Computed values

## Ta2GaC MAX phase (P63/mmc, #194), Mn incorporated on the Ta sublattice (Mn_Ta), 1-in-16 replacement
PBEsol results
density of states within about 0.4 eV of the Fermi level: 0.387 states/eV per atom
spin polarisation near the Fermi level: 1.32 %
net spin moment of the cell: 1.894 μB
largest spin moment on one atom: 1.880 μB

## Mg2B(11-20) surface (P-3m1, #164), film thickness 9.4 Å
PBEsol results
surface energy: 1.26 J/m2

## VNi2Zn (P4/mmm), (110) surface, 7.2 Å film
r2SCAN results
work function: 4.59 eV

## BaBi2O4 (C2/m, #12)
MACE-MPA-0+D3(BJ) (machine-learned potential) results
volume: 19.6 Å³/atom

## ScPt2In, (110) film, about 7 Å thick
LDA results
work function: 4.39 eV

## MgNiIn5 (P4/mmm, #123), neutral In vacancy (V_In) (11-fold site), 28 atoms/cell
PBEsol results
density of states within about 0.4 eV of the Fermi level: 0.450 states/eV per atom

## BeCdHgS3(11-20) surface (P3m1, #156), film thickness 5.8 Å
HSE06 results
computed smallest direct gap: 2.730 eV

## Ag2Cu2TeO6 (C2/m, #12)
r2SCAN results
remark: not the ground state
volume: 13.7 Å³/atom

## MoPO4 (Cmcm), neutral Mo interstitial, 48-atom cell
r2SCAN results
remark: not the ground state; doubtful
largest shift of a host atom: 0.476 Å

## CsBeF3(001) surface (P212121, #19), film thickness 6.5 Å
LDA results
computed smallest direct gap: 6.470 eV

## SrLaIr2Ga2 (P-3m1, #164), Pt incorporated on the Ir sublattice (Pt_Ir), 1-in-8 replacement
r2SCAN results
substitution energy: -0.95 eV

## Ag2In(010) surface (Pnma, #62), film thickness 6.3 Å
r²SCAN+SOC results
work function: 4.04 eV

## AlB2 (P6/mmm), Cu substituting for Al, 1 in 18
HSE06 results
remark: doubtful: it includes the strain energy of another functional's geometry
substitution energy: 0.55 eV

## CoVO4(001) surface (C2/m, #12), film thickness 5.9 Å
PBEsol+U results
remark: doubtful: it includes the strain energy of another functional's geometry
surface energy: 0.80 J/m2

## HfSnPtS6 (Cm)
r²SCAN+D3(BJ) results
volume: 21.3 Å³/atom

## 6H-zinc(II) sulfide (P63mc, #186), Ti incorporated on the Zn sublattice (Ti_Zn) (site 1 of 3), 1-in-18 replacement
PBEsol results
net spin moment of the cell: 1.927 μB
largest spin moment on one atom: 1.363 μB